DFT results

| Compound | Symmetry | Functional | Formation energy [eV/atom] |
|---|---|---|---|
| Sr₂Bi | #139 | DFT (PBEsol) | -0.79 |
| LaAl₂As₂ | #164 | PET-OMat-S (machine-learned potential) | -0.59 |
| Ru₃Rh | #187 | MACE-MPA-0 (machine-learned potential) | 0.01 |
| W₂Si₃ | #139 | r2SCAN meta-GGA | -0.06 |